Calculated properties

| formula | space group | theory | ρ$_{calc}$ [g/cc] | formation energy ΔE$_{cp}$ relative to the most competing phases [meV/atom] | cohesion energy [eV/atom] | DOS at the Fermi level [per eV per atom] |
|---|---|---|---|---|---|---|
| KCuCoS$_2$ | Cccm | GGA-PBE | 3.88 | 77 | 3.68 | 0.71 |
| ordered ZrW$_{0.5}$Mo$_{1.5}$ | R$\bar{3}$m | r2SCAN meta-GGA | 9.87 | 3 | 6.17 | 0.48 |